With r2SCAN, we obtain for DyAl3 (Pm-3m) a bulk modulus of 85 GPa.